formula & space group & system & functional & remark & VBM depth below vacuum [eV] \\
\hline
AgP2BiSe6 & - & sheet & LDA & doubtful & 5.96 \\
In2GaAl2As5 & R3m & (11-20) surface, 8.3 Å film & vdW-DF-cx & - & 5.08 \\
GeSnO$_{4}$(001) surface & P2$_{1}$/c & film 10.3 angstroms in thickness & GGA-PBEsol & - & 7.23 \\
YTlBr$_{4}$(010) surface & Cmmm & film 10.5 angstroms in thickness & GGA-PBEsol & - & 6.65 \\